Calculated properties

W2Zr2Se3Te5 [P3m1]
functional: optB88-vdW
remark: doubtful: it includes the strain energy of another functional's geometry
formation energy: -0.5 eV atom⁻¹